H_i defect in amorphous In-Si-Zn oxide, cation ratio In:Si:Zn = 3:1:2, mean over sites by r²SCAN (remark: a learned potential made the glass; not checked against measurements; the RPA puts such levels lower in energy; some of its traps are shallow in r2SCAN, and may ionise in a larger cell) => E_c − ε(+/-) -0.75 eV, E_c − E(+1/-1), both charge states taken after any downhill hop -0.75 eV